Computed values

r²SCAN predicts that GaGeS (R-3m) has a theoretical bandgap energy of 0.38 eV.
HSE predicts that MgPdTe (#216) has a theoretical bandgap energy of 0.00 eV.